First-principles data

crystal & case & theory & remark & occupied Kohn-Sham level of H relative to the CBM, charge state -1 [eV] \\
\hline
H interstitial in an amorphous In-Sn mixed oxide (In:Sn = 5:1 by moles of metal) & site-averaged value & DFT-r2SCAN & a learned potential made the glass; probably too shallow; leaves out levels buried in the valence band, so may be too shallow & -0.69 \\